First-principles data

CrB-type ScSi (space group Cmcm, no. 63); revTPSS; calculated density 3.41 g/cc; electronic density of states at the Fermi level N(E_F) 0.51 per eV per atom [experiment: density = 3.36 g/cm³ (CrB type)]
GaHTi3 (space group Pm-3m, no. 221); r2SCAN; calculated density 5.43 g/cc; ΔE vs. competing phases -4 meV per atom; cohesive energy per atom 4.30 eV per atom; electronic density of states at the Fermi level N(E_F) 0.77 per eV per atom